Calculated properties

the hafnium titanium vanadium oxide HfTiV2O8 (No. 21) was studied in r2SCAN, where its net magnetization equals 0.2 μ_B/atom.
Ca2Ge (Fm-3m) was studied in PET-OMat-S (machine-learned potential), where its longitudinal sound speed in the polycrystalline material equals 4.798 km/s, its shear sound speed (polycrystalline) equals 2.854 km/s and its θ_D^el equals 298.8 K.
the barium strontium chromium oxide BaSrCr2O6 (No. 225) (+3% isotropic strain within the (001) plane) was studied in r2SCAN, where its DOS within ~0.2 eV of E_F equals 0.717 states/eV per atom and its maximum local spin moment equals 1.976 μB.
the indium gallium telluride In3GaTe4 (No. 97) ((110) biaxial strain, ε_∥ = +3%, ε_⊥ = 0) was studied in HSEsol, where its calculated E_g (direct) equals 0.766 eV.
chalcopyrite LiInTe2 was studied in PBEsol, where its hole effective mass (harmonic mean over directions) equals 0.338 m0, its isotropic shear modulus μ (Hill approximation) equals 10.32 GPa, its E_VRH equals 27.34 GPa, its second-order elastic constant C11 equals 33.19 GPa and its second-order elastic constant C12 equals 19.80 GPa.
the indium gallium oxide In3GaO6 (No. 155) was studied in PBEsol, where its ΔE vs. R3 order equals 0.960 meV/atom.
Experimentally, ZnSe (P63mc) has a density of 5.26 g/cm³ (wurtzite, 300 K) and a = 4.01, c = 6.54 Å (wurtzite). hexagonal ZnSe was studied in PBE, where its crystal density equals 5.065 g/cc, its average nearest-neighbor distance ⟨d_NN⟩ equals 2.485 Å, its unit cell dimension a equals 4.052 Å, its lattice parameter c equals 6.655 Å and its average Se-site bond length (4 nearest neighbors) equals 2.486 Å.
Within PBEsol, InGaAl2O6 (R3) is found to have a calculated E_g (direct) of 3.341 eV.
Within vdW-DF-C09, the Pd-Ni-Cu-Sn compound PdNiCu2Sn4 (No. 164) is found to have a DOS within ~0.2 eV of E_F of 0.389 states/eV per atom.
the manganese iron oxide MnFe4O7 (No. 15) was studied in PBE+U, where its formation energy equals -1.7 eV/atom.
Within MACE-MPA-0 (machine-learned potential), delafossite AuAlO2 (No. 166) is found to have a second-order elastic constant C44 of 43.42 GPa, a frequency of the highest optical mode at Γ in the computed cell of 601.1 cm⁻¹, a Poisson's ratio ν_H in the Hill approximation of 0.310, a longitudinal sound speed in the polycrystalline material of 5.329 km/s, a shear sound speed (polycrystalline) of 2.799 km/s and a θ_D^el of 412.5 K.
Within PBE, In2Al4N5P (No. 156) (-0.5% isotropic strain within the (0001) plane) is found to have a DOS within ~0.4 eV of E_F of 0.046 states/eV per atom.
Within PET-OMat-S (machine-learned potential), the zirconium titanium nitride Zr3TiN4 (No. 166) ((0001) biaxial strain, ε_∥ = -3%, ε_⊥ = 0) is found to have a ΔE vs. the undeformed cell of 38.34 meV/atom and a mean in-plane stress σ_∥ (positive = tensile) of -19.13 GPa.
As measured, ZnS (phase not stated) has an electron mass of 0.28 m_e (300 K). Within PBE, 4H-ZnS is found to have a CBM effective mass of 0.17 m0.
MgCd2Te3 (P3m1) (-1% biaxial strain in the (0001) plane) was studied in HSE06@PBE, where its calculated energy gap equals 1.9 eV.
the vanadium tungsten oxide VWO5 (No. 38) (constrained to the IrWO5 lattice) was studied in PBEsol, where its average nearest-neighbor distance ⟨d_NN⟩ equals 1.899 Å and its average V-site bond length (6 nearest neighbors) equals 1.967 Å.